Simulation summary

aqueous H3PO4 etch reaction that breaks the In-O bond of [In(OH)3-OSi(OH)3]⁻ (In-silicate model cluster), 3 further explicit waters, etchant at 1 mol/L, a path on which the metal first binds the new group / PBE0-D3(BJ)/SMD//B3LYP-D4 (remark: this method missed its lab check; a structure keeps a stray imaginary mode; includes the metal's uptake of water; the metal may hold too few waters; forms with a further bridge, which can be much lower, were left out) / Gibbs energy of the first intermediate relative to the separated reactants (with the bond whole and a new group other than water on the metal, 25 °C): -67.8 kJ/mol
the aqueous cleavage of the Si-O bond of SiF3-OSiH3 (a cluster model of SiO2) by H3PO4, 3 further explicit waters, etchant at 1 mol/L, associative path / ωB97M-V/C-PCM//B3LYP-D4 (remark: this method missed its lab check) / Gibbs energy of the first intermediate relative to the separated reactants (adduct, 25 °C): 13.0 kJ/mol